Calculated properties

Ge in #227, cleavage along a (111) plane decorated with H interstitials, H in the uncleaved crystal, H areal density 14.31 nm⁻², i.e. 2 per 2D primitive cell, uncharged cell, interlayer spacing 2.46 Å at the cut / r²SCAN (remark: the guests by themselves already part the crystal) / Bader charge of H: -0.30 e / shortest H-Ge distance: 1.547 Å / expansion normal to the sheet: 2.68 Å
a-Si2N2O surface with 1.7 NH2 nm⁻², 3.4 OH nm⁻² and 3.4 NH nm⁻², reaction O-H* + HfCl4 → O-HfCl3* + HCl at a full inhibitor layer of (dimethylamino)trimethylsilane (bound by SiMe3(NMe2) + H* → SiC3H9* + C2H7N; 2.5 per nm²), less one molecule per cell,, 1.18 nm² surface unit cell, gas-phase pressure of 10 Pa / transition-state theory on rev-vdW-DF2//r²SCAN+rVV10 (remark: not checked against measurements; its edge-sharing tetrahedra may be unusually reactive; no saddle was found; one patch of a glass that a learned potential made; the products lie above the transition state; the slab has a lower form; with estimated vibrations) / log10 of the net rate per site in s⁻¹, ignoring competing reactions (150 °C): 1.5 / log10 of the net rate per site in s⁻¹, ignoring competing reactions (250 °C): 1.0 / log10 of the net rate per site in s⁻¹, ignoring competing reactions (350 °C): 0.7
amorphous In-Ga mixed oxide with a molar In-to-Ga ratio of 3:1, O atom (bonded to 3 In and 1 Ga; 2.85 Å from the defect) at an O vacancy holding two H (charge 0; as two H on metals; the missing O was bonded to 1 In and 2 Ga; nearest metals Ga at 1.9 Å, Ga at 2.0 Å, In at 2.3 Å, In at 3.2 Å and Ga at 3.2 Å) / HSE06 on r²SCAN geometries (remark: such values missed their lab check; a learned potential made the glass) / quadrupole coupling C_Q of ¹⁷O: -1.53 MHz
Lu5Ge3C in P63/mcm, r2SCAN structure / LAK + Boltzmann transport with a constant mean free path (remark: not checked against measurements) / transverse orbital magnetoresistance Δρ/ρ (averaged over three axes, with field times mean free path at 100 T nm): 3.0 % / transverse orbital magnetoresistance Δρ/ρ (averaged over three axes, with field times mean free path at 1000 T nm): 65 % / longitudinal orbital magnetoresistance Δρ/ρ (averaged over three axes, with field times mean free path at 100 T nm): 1.5 % / longitudinal orbital magnetoresistance Δρ/ρ (averaged over three axes, with field times mean free path at 1000 T nm): 22 %